Calculated properties

## PdSr3Si2 [P2_1/c]
r2SCAN results
average net Bader charge per Sr atom: 1.32 e
average net Bader charge per Pd atom: -1.31 e
average net Bader charge per Si atom: -1.33 e

## Co2SrRaO6 [Amm2]
r2SCAN+U results
average net Bader charge per Ra atom: 1.67 e
average net Bader charge per Sr atom: 1.70 e
average net Bader charge per Co atom: 1.60 e
average net Bader charge per O atom: -1.09 e

## MgLa3 [I4/mmm]
r2SCAN results
average net Bader charge per La atom: 0.15 e
average net Bader charge per Mg atom: -0.46 e

## Co2TaB2 [P2_1/m]
r2SCAN results
average net Bader charge per Ta atom: 1.65 e
average net Bader charge per Co atom: -0.30 e
average net Bader charge per B atom: -0.53 e

## Ca3NS [C2/c]
r2SCAN results
average net Bader charge per Ca atom: 1.32 e
average net Bader charge per N atom: -2.09 e
average net Bader charge per S atom: -1.57 e

## Mg8IrPt2 [C2/m]
r2SCAN results
average net Bader charge per Mg atom: 1.51 e
average net Bader charge per Ir atom: -4.62 e
average net Bader charge per Pt atom: -3.73 e

## Co5MnSc6 [Immm]
r2SCAN results
average net Bader charge per Sc atom: 1.41 e
average net Bader charge per Mn atom: -0.87 e
average net Bader charge per Co atom: -1.52 e

## Rh3BaP2 [C2/m]
r2SCAN results
average net Bader charge per Ba atom: 1.28 e
average net Bader charge per Rh atom: -0.23 e
average net Bader charge per P atom: -0.30 e

## Mn5LaSr4O13 [P2/m]
r2SCAN+U results
average net Bader charge per Sr atom: 1.60 e
average net Bader charge per La atom: 2.16 e
average net Bader charge per Mn atom: 1.74 e
average net Bader charge per O atom: -1.33 e

## Cs2PuTa3O12 [R-3m]
r2SCAN+U results
average net Bader charge per Cs atom: 0.92 e
average net Bader charge per Pu atom: 2.83 e
average net Bader charge per Ta atom: 3.06 e
average net Bader charge per O atom: -1.15 e

## SnCa2SrSe4 [P2/m]
r2SCAN+rVV10 results
average net Bader charge per Sr atom: 1.49 e
average net Bader charge per Ca atom: 1.50 e
average net Bader charge per Sn atom: 0.96 e
average net Bader charge per Se atom: -1.36 e

## Ga2Au6BaGe2 [P-1]
r2SCAN results
average net Bader charge per Ba atom: 1.47 e
average net Bader charge per Au atom: -0.60 e
average net Bader charge per Ga atom: 0.61 e
average net Bader charge per Ge atom: 0.45 e

## SnFr2S4 [C2/m]
r2SCAN+rVV10 results
average net Bader charge per Fr atom: 0.83 e
average net Bader charge per Sn atom: 1.52 e
average net Bader charge per S atom: -0.80 e

## YTeO3Cl [Pnma]
r2SCAN results
average net Bader charge per Y atom: 2.30 e
average net Bader charge per Te atom: 2.38 e
average net Bader charge per Cl atom: -0.79 e
average net Bader charge per O atom: -1.30 e

## AuRh6Ti5 [Immm]
r2SCAN results
average net Bader charge per Ti atom: 1.51 e
average net Bader charge per Rh atom: -1.13 e
average net Bader charge per Au atom: -0.78 e

## BaCoPO4F [P2_12_12_1]
r2SCAN+U results
average net Bader charge per Ba atom: 1.71 e
average net Bader charge per Co atom: 1.45 e
average net Bader charge per P atom: 3.87 e
average net Bader charge per O atom: -1.55 e
average net Bader charge per F atom: -0.83 e

## InZn2PdSr [Imm2]
r2SCAN results
average net Bader charge per Sr atom: 1.40 e
average net Bader charge per Pd atom: -1.03 e
average net Bader charge per Zn atom: -0.20 e
average net Bader charge per In atom: 0.02 e

## Y2Co15Al2 [R-3m]
r2SCAN results
average net Bader charge per Y atom: 1.68 e
average net Bader charge per Co atom: -0.43 e
average net Bader charge per Al atom: 1.57 e

## SrNa4Si2Te6 [C2]
r2SCAN+rVV10 results
average net Bader charge per Na atom: 0.85 e
average net Bader charge per Sr atom: 1.48 e
average net Bader charge per Si atom: 0.79 e
average net Bader charge per Te atom: -1.08 e

## Ni4La2SbAs3 [P-4m2]
r2SCAN results
average net Bader charge per La atom: 1.55 e
average net Bader charge per Ni atom: -0.21 e
average net Bader charge per Sb atom: -0.10 e
average net Bader charge per As atom: -0.72 e

## C7H10N2O [Pca2_1]
r2SCAN+rVV10 results
average net Bader charge per C atom: 0.34 e
average net Bader charge per H atom: 0.15 e
average net Bader charge per O atom: -1.20 e
average net Bader charge per N atom: -1.32 e

## NbCsSe3 [Cmc2_1]
r2SCAN+rVV10 results
average net Bader charge per Cs atom: 0.81 e
average net Bader charge per Nb atom: 1.71 e
average net Bader charge per Se atom: -0.84 e

## C16H12I2N4O2 [P-1]
r2SCAN+rVV10 results
average net Bader charge per C atom: 0.23 e
average net Bader charge per H atom: 0.18 e
average net Bader charge per O atom: -1.24 e
average net Bader charge per N atom: -0.90 e
average net Bader charge per I atom: 0.13 e

## Na2TlAg3Cl6 [C2/m]
r2SCAN+rVV10 results
average net Bader charge per Na atom: 0.88 e
average net Bader charge per Tl atom: 0.69 e
average net Bader charge per Ag atom: 0.61 e
average net Bader charge per Cl atom: -0.72 e

## ZnIr2Ni5 [Fmm2]
r2SCAN results
average net Bader charge per Ni atom: 0.11 e
average net Bader charge per Ir atom: -0.50 e
average net Bader charge per Zn atom: 0.46 e

## C2H6Cl4STe [P21/c]
r2SCAN+rVV10 results
average net Bader charge per C atom: -0.16 e
average net Bader charge per H atom: 0.09 e
average net Bader charge per Te atom: 1.76 e
average net Bader charge per S atom: 0.06 e
average net Bader charge per Cl atom: -0.51 e

## CuSc [Pnma]
r2SCAN results
average net Bader charge per Sc atom: 1.49 e
average net Bader charge per Cu atom: -1.49 e

## GaCoLa2Sb [P4/mmm]
r2SCAN+rVV10 results
average net Bader charge per La atom: 1.30 e
average net Bader charge per Co atom: -0.96 e
average net Bader charge per Ga atom: -0.12 e
average net Bader charge per Sb atom: -1.52 e

## AuAsF6 [F-43m]
r2SCAN results
average net Bader charge per Au atom: 0.81 e
average net Bader charge per As atom: 3.24 e
average net Bader charge per F atom: -0.68 e

## Pa3LiK3Se8 [R-3m]
r2SCAN+rVV10 results
average net Bader charge per K atom: 0.81 e
average net Bader charge per Li atom: 0.91 e
average net Bader charge per Pa atom: 2.10 e
average net Bader charge per Se atom: -1.21 e

## Ca3Pt4Ge4 [Immm]
r2SCAN results
average net Bader charge per Ca atom: 1.46 e
average net Bader charge per Pt atom: -1.09 e
average net Bader charge per Ge atom: 0.00 e

## NaI3O8 [P-4]
r2SCAN results
average net Bader charge per Na atom: 0.91 e
average net Bader charge per I atom: 2.72 e
average net Bader charge per O atom: -1.13 e